{"compound": "LaCoGe", "space_group": "P4/nmm, No. 129", "method": "DFT (PBEsol)", "shear modulus of elasticity [GPa]": 33, "elastic modulus [GPa]": 86}
{"compound": "Nb2VC3", "space_group": "P4/nmm, No. 129", "method": "DFT (PBEsol)", "shear modulus of elasticity [GPa]": 212, "elastic modulus [GPa]": 519}
{"compound": "Ta4RePt2", "space_group": "I4/mmm", "method": "DFT (PBEsol)", "shear modulus of elasticity [GPa]": 105, "elastic modulus [GPa]": 276}
{"compound": "ZnSbAsO6", "space_group": "P42nm, No. 102", "method": "r²SCAN+rVV10", "shear modulus of elasticity [GPa]": 103, "elastic modulus [GPa]": 265}
{"compound": "Ca7Pb2Ge7F48", "space_group": "P1", "method": "DFT (r2SCAN)", "shear modulus of elasticity [GPa]": 15, "elastic modulus [GPa]": 33}
{"compound": "ordered Mg0.125Cd0.875Te", "space_group": "F-43m, No. 216", "method": "r²SCAN+rVV10", "shear modulus of elasticity [GPa]": 13, "elastic modulus [GPa]": 37}
{"compound": "Pr2TiN3", "space_group": "C2/c, No. 15", "method": "DFT (r2SCAN)", "shear modulus of elasticity [GPa]": 67, "elastic modulus [GPa]": 172}
{"compound": "K3Fe2Co10As36", "space_group": "P-3, No. 147", "method": "DFT (PBEsol)", "shear modulus of elasticity [GPa]": 94, "elastic modulus [GPa]": 225}
{"compound": "TaVB2", "space_group": "Cmcm, No. 63", "method": "DFT (r2SCAN)", "shear modulus of elasticity [GPa]": 233, "elastic modulus [GPa]": 552}
{"compound": "BeSn(BO3)2", "space_group": "R-3, No. 148", "method": "DFT (r2SCAN)", "shear modulus of elasticity [GPa]": 85, "elastic modulus [GPa]": 221}
{"compound": "perovskite YTiO3", "space_group": "Pnma", "method": "r²SCAN+U", "shear modulus of elasticity [GPa]": 76, "elastic modulus [GPa]": 202}
{"compound": "ZnMo2O4", "space_group": "Pbcm", "method": "r²SCAN+U", "shear modulus of elasticity [GPa]": 53, "elastic modulus [GPa]": 142}
{"compound": "GeSi8C9", "space_group": "P63cm", "method": "r²SCAN+rVV10", "shear modulus of elasticity [GPa]": 198, "elastic modulus [GPa]": 459}
{"compound": "MgNbOsIr", "space_group": "F-43m, No. 216", "method": "DFT (r2SCAN)", "shear modulus of elasticity [GPa]": 127, "elastic modulus [GPa]": 323}
{"compound": "Mg3V2O8", "space_group": "Cmce, No. 64", "method": "DFT (r2SCAN)", "shear modulus of elasticity [GPa]": 71, "elastic modulus [GPa]": 177}
{"compound": "TlV15F48", "space_group": "P-1, No. 2", "method": "r²SCAN+U", "shear modulus of elasticity [GPa]": 34, "elastic modulus [GPa]": 75}
{"compound": "CrZr15O6N18", "space_group": "R3, No. 146", "method": "DFT (r2SCAN)", "shear modulus of elasticity [GPa]": 87, "elastic modulus [GPa]": 228}
{"compound": "BaZn3O4", "space_group": "P3121, No. 152", "method": "r²SCAN+rVV10", "shear modulus of elasticity [GPa]": 46, "elastic modulus [GPa]": 123}
{"compound": "Sc2Nb5Ga3Al20", "space_group": "Amm2, No. 38", "method": "DFT (r2SCAN)", "shear modulus of elasticity [GPa]": 91, "elastic modulus [GPa]": 217}
{"compound": "ordered Li3OI0.25Cl0.75", "space_group": "Im-3m, No. 229", "method": "DFT (r2SCAN)", "shear modulus of elasticity [GPa]": 39, "elastic modulus [GPa]": 94}
{"compound": "Cd2SiO4", "space_group": "Fddd", "method": "DFT (r2SCAN)", "shear modulus of elasticity [GPa]": 45, "elastic modulus [GPa]": 122}
{"compound": "Mg3TaPt12", "space_group": "P4/mmm, No. 123", "method": "DFT (r2SCAN)", "shear modulus of elasticity [GPa]": 95, "elastic modulus [GPa]": 250}
{"compound": "TaW7C8", "space_group": "P-6m2, No. 187", "method": "DFT (r2SCAN)", "shear modulus of elasticity [GPa]": 265, "elastic modulus [GPa]": 648}
{"compound": "TaNi6Te2", "space_group": "Cmmm, No. 65", "method": "DFT (r2SCAN)", "shear modulus of elasticity [GPa]": 43, "elastic modulus [GPa]": 115}